We ran DD-r2SCAN on a substitutional Mg impurity at the Si site complexed with a substitutional B impurity at the Si site in alpha-quartz silicon(IV) oxide (in its lowest form at each charge) (remark: the supercell may bias an open shell's anisotropy; not checked against measurements) and found that its strain derivative of the formation energy in charge state 0 under tensile biaxial strain in the (001) plane is -3 meV/%, its minimum ∂E_form/∂ε over orientations, uniaxial tension along [100] with lateral relaxation, charge state 0 is -49 meV/% and its strain sensitivity of the defect formation energy under [100] uniaxial tensile stress, signed maximum over orientations (q = 0) is 55 meV/%.